When ZrAuAl2 intermetallic [Cmcm] is calculated with DFT (r2SCAN), the interband ε2 at 3 eV is 15 and the interband ε2 at 5 eV is 12.